r2SCAN+rVV10 gives C6H8Li2O4 (P-1) a computed least direct gap slope with log volume of -0.86 eV and a hydrostatic bulk modulus of 15.2 GPa.
r²SCAN predicts that BaCaZnS3 (Cmcm) has a computed least direct gap slope with log volume of 0.88 eV and a hydrostatic bulk modulus of 40.7 GPa.